[r²SCAN] amorphous In-Ga oxide (In:Ga = 1:2), O atom (bonded to 1 In and 3 Ga; 3.97 Å from the defect) at interstitial H (charge +1; as a hydroxyl; nearest metals Ga at 2.3 Å, Ga at 2.4 Å, In at 2.5 Å, Ga at 3.0 Å and In at 3.0 Å) (remark: such values missed their lab check; a learned potential made the glass): ¹⁷O quadrupolar coupling constant C_Q = -1.37 MHz, EFG asymmetry parameter η = 0.85